Simulation summary

Task: estimate the r2SCAN result for B_{Ta} in LiNbO3-type LiTaO₃ (remark: this charge state isn't settled).
Answer: local magnetic moment on the B atom in charge state +3, within its PAW sphere 0.00 μ_B

Task: estimate the r2SCAN result for Bᵢ in rhombohedral YOF (remark: the spin is unsure; a lower state may be missing).
Answer: local magnetic moment on the B atom in charge state 0, within its PAW sphere 0.30 μ_B, local magnetic moment on the B atom in charge state -1, within its PAW sphere 0.38 μ_B and local magnetic moment on the B atom in charge state -2, within its PAW sphere 0.23 μ_B

Q: What does r2SCAN give for B_{N} in ScAl₇N₈ in Cm (atomically ordered alloy, substitution at the 2a Wyckoff site, 4 neighbouring Al atoms, average site–Al distance 1.94 Å) (remark: the spin is unsure)?
A: The local magnetic moment on the B atom in charge state +3, within its PAW sphere is 0.26 μ_B, the local magnetic moment on the B atom in charge state +1, within its PAW sphere is 0.89 μ_B, the local magnetic moment on the B atom in charge state 0, within its PAW sphere is 0.59 μ_B and the local magnetic moment on the B atom in charge state -1, within its PAW sphere is 0.29 μ_B.

Task: estimate the r2SCAN result for B_{Ti} in anatase TiO₂ (remark: this charge state isn't settled).
Answer: local magnetic moment on the B atom in charge state +2, within its PAW sphere 0.00 μ_B